DFT results

amorphous InGaZnO4 of low density (5.24 g/cm³), O atom (neighbours Ga at 1.83 Å (which has 2 O), Zn at 1.87 Å (3 O), Zn at 1.98 Å (4 O); 2.76 Å from the defect) at an O vacancy holding one H (charge 0; as H on metal; the missing O was bonded to 2 Ga and 1 Zn; nearest metals Ga at 2.1 Å, Ga at 2.5 Å, Zn at 2.7 Å, Ga at 3.4 Å and In at 3.4 Å) by r2SCAN (remark: not checked against measurements; a learned potential made the glass; this form is never the stable one in HSE06) -> ¹⁷O isotropic hfcc -68.0 MHz, smallest-magnitude principal value of the ¹⁷O hyperfine tensor -50.0 MHz, principal ¹⁷O HFCC (middle in magnitude) -51.0 MHz, largest-magnitude principal component of the oxygen-17 hyperfine interaction -104 MHz